DFT results

YZr2Pd9 (space group P4/mmm, no. 123) by r2SCAN meta-GGA -> volume 16 Å³ per atom
Ti3MoIr (space group Cmcm, no. 63) by DFT (PBEsol) -> density 9.52 g/cm³, energy above competing phases -8 meV/atom, states at Fermi level 1.04 per eV per atom
AgHg2GaTe4 (space group I-42m, no. 121) by r²SCAN+rVV10 -> volume 32 Å³ per atom
SrAg9Ga2 (space group I41/amd, no. 141), N interstitial by r2SCAN meta-GGA -> binding energy of one added N atom -0.90 eV, volume that one added N atom takes up 4.7 Å³, change of the cell's net moment with one N atom added 0.00 μB
Y6BiS3 (space group P21/m, no. 11) by r2SCAN meta-GGA -> shear modulus 37 GPa, Young's modulus 94 GPa
chalcopyrite copper aluminum ditelluride(110) slab, sites: 1 by the study of adsorption in the RPA (on RPBE's orbitals and r²SCAN+rVV10's structures) -> adsorption energy of CO in the RPA -0.47 eV
La2PBr2 (space group P-3m1, no. 164) by vdW-DF3-opt2 -> density 5.03 g/cm³, energy above competing phases -14 meV/atom, states at Fermi level 0.35 per eV per atom
rubidium dichromate (space group C2/c, no. 15) by HSE06 hybrid DFT -> calculated least direct gap 4.32 eV
Co4GaGe3 (space group R3, no. 146) by r2SCAN meta-GGA -> spin polarisation of the current, negative for the minority spin 100 %, lowest plasma frequency of any direction 2.68 eV, highest plasma frequency of any direction 2.81 eV, resistivity times mean free path 31.9 10⁻¹⁶ Ω m², resistivity times mean free path, along the best axis 28.7 10⁻¹⁶ Ω m², resistivity times mean free path, along the worst axis 33.8 10⁻¹⁶ Ω m²
Ca3NF3(110) slab (space group Pm-3m, no. 221) by r²SCAN+rVV10 -> surface energy 1.0 J/m²
Y2Zr3Ge4 (space group Pnma, no. 62) by r2SCAN meta-GGA -> largest atomic moment 0.34 μB, magnetisation 0.09 T, size of the spin polarisation at Fermi level 10 %, lead of parallel spins over the best other order 4 meV per magnetic atom
Ta8ON11 (space group Pm, no. 6), spin polarization neglected by r2SCAN meta-GGA -> density 13.46 g/cm³, cohesive energy 7.34 eV/atom, states at Fermi level 0.234 per eV per atom
YCr(BO3)2 (space group R-3, no. 148) by r²SCAN+U+rVV10 -> calculated least direct gap 3.51 eV, calculated band gap with spin-orbit coupling 3.35 eV
Co2AlGe2(0001) slab (space group P-3m1, no. 164) by the study of adsorption in HSE06 (starting from r²SCAN's structures) -> adsorption energy of H by HSE06 -0.122 eV, adsorption energy of CO by HSE06 -0.98 eV, adsorption energy of H less that of CO by HSE06 0.86 eV
ZrIn3 (space group I4/mmm, no. 139) by r²SCAN+rVV10 -> energy of formation -0.4 eV per atom
Pd5SnSi (space group P4/mmm), (001) surface, sites: 1 by RPA, on RPBE's structures -> adsorption energy of O in the RPA 0.98 eV, adsorption energy of CO in the RPA -1.01 eV, adsorption energy of O less that of CO in the RPA 1.99 eV